Crystal, Symmetry, Method, "⟨d_NN⟩ (P site, 3-fold coordination) [Å]"
monoclinic LiPSe2, "Cc, #9", DFT-PBE, 2.327
monoclinic AlN3P2, "C2/m, #12", rev-vdW-DF2, 1.751
monoclinic GeOP2Si, "Cc, #9", DFT-PBEsol, 2.289